Crystal	Space group	Method	Birefringence	Real part of the refractive index	measured
tetragonal BaO2	I4/mmm	r2SCAN, of the electrons alone, at long wavelengths	0.069	1.832	refractive index = 1.85 (at 589 nm, greatest principal value)